Calculated properties

rVV10 predicts that Br$_{2}$Cl$_{2}$MgMn (space group No. 12) has a lowest zone-center optical phonon frequency (negative if imaginary) of 78.26 cm-1.

PBE predicts that Al$_{2}$Ti (space group No. 71) (at the lattice parameters of NiAl$_{2}$) has a lowest zone-center optical phonon frequency (negative if imaginary) of 305.7 cm-1.